AlAu2 in I41/amd, (001) surface, film 5.7 angstroms in thickness by PBEsol (remark: doubtful) -> E_surf 0.76 J m⁻²